Within rev-vdW-DF2, adsorbed TaCl5 on bare Ir(111) (coverage 0.98 per nm², intact) is found to have a shortest bond from adsorbate Ta to surface Ir of 2.53 Å.